| formula | system | method | remark | change in Griffith work of interfacial separation per solute atom (Rice-Wang, negative if embrittling), solute at the energetically preferred site on either fracture surface [eV] |
|---|---|---|---|---|
| Mo Σ7 (321)[-111] symmetric tilt GB (bcc) containing Ta | 0.93 nm² per solute atom | RPBE | only its sign in r2SCAN was checked against measurements | 0.19 |